Computed values

According to r2SCAN+rVV10, PuCl5 in C2/c (remark: the magnetic order is undecided) has a maximum on-site magnetic moment of 3.24 μB, a saturation magnetisation μ_0M_s of 0.21 T and an energy advantage of parallel spin alignment over the best alternative arrangement of 0.0 meV per magnetic atom.

At the DFT-r2SCAN level, Bi2PtSe2 in P1 shows a calculated density of 9.44 g/cm³, a decomposition energy (negative if stable) of 128 meV per atom, an E_coh of 3.32 eV atom⁻¹ and a N(EF) of 0.42 per eV per atom.

According to r2SCAN+rVV10, CdZnTe2 in Pna21 has a calculated density of 5.76 g/cm³, a decomposition energy (negative if stable) of 7 meV per atom and an E_coh of 2.52 eV atom⁻¹.

According to DFT-r2SCAN, the (0001) surface of Na4BiNb3O12 in R-3 has a specific surface energy of 0.42 J m⁻².

According to DFT-r2SCAN, K4SnF3 in I-43m has a calculated density of 2.89 g/cm³, a decomposition energy (negative if stable) of 83 meV per atom and an E_coh of 3.37 eV atom⁻¹.

At the band alignment in G0W0 (on r2SCAN's bands) level, the Y3AlO6 (110) surface in Cmc21 shows a G0W0 ionization potential of the most stable surface of 6.81 eV and an EA (G0W0, most stable surface) of 0.03 eV.

According to r2SCAN+rVV10, RhGeRuTe3 in P21 has a calculated density of 8.67 g/cm³, a decomposition energy (negative if stable) of 173 meV per atom, an E_coh of 4.32 eV atom⁻¹ and a N(EF) of 0.48 per eV per atom.

According to DFT-HSE06, TlFe(BO3)2 in R-3 has a formation energy of -1.85 eV atom⁻¹.

According to DFT-r2SCAN, Mo4GaAlB4 in P2/c has a volume of 11.1 Å³ per atom.

According to DFT-r2SCAN, ZnGeBr6 in C2/c has a calculated density of 3.46 g/cm³, a decomposition energy (negative if stable) of 15 meV per atom and an E_coh of 2.48 eV atom⁻¹.

According to DFT-HSE06, SiC in P-3m1 has a computed smallest direct gap of 3.70 eV. When SiC (3C, F-43m) is measured, the smallest direct gap is 6.0 eV (298 K).

At the DFT-r2SCAN level, the (013) surface of FeIr2 in Immm shows a specific surface energy of 2.19 J m⁻².